First-principles data

YMgPd4Ga2 in P4/mmm
functional: r2SCAN
⟨q_Bader⟩(Y): 1.73 e
⟨q_Bader⟩(Mg): 1.61 e
⟨q_Bader⟩(Pd): -0.93 e
⟨q_Bader⟩(Ga): 0.18 e

Zr5Co2Pt in I4/mcm
functional: r2SCAN
L* (CIELAB colour): 80
a* (CIELAB colour): 1
colour coordinate b*: 2
colour coordinate C* (CIELAB): 2

Cs3Rb2KH6 in C2/m
functional: r²SCAN+rVV10
electron DOS effective mass: 1.0 m_e
conduction-band effective DOS at 300 K: 2.7e+19 per cm³
ΔE to next CB: 0.33 eV
hole mass: 0.95 m_e
density-of-states mass md* for holes: 1.2 m_e
valence-band effective DOS at 300 K: 3.5e+19 per cm³

ZrNi4Rh in F-43m
functional: r2SCAN
ΔEf: -0.38 eV per atom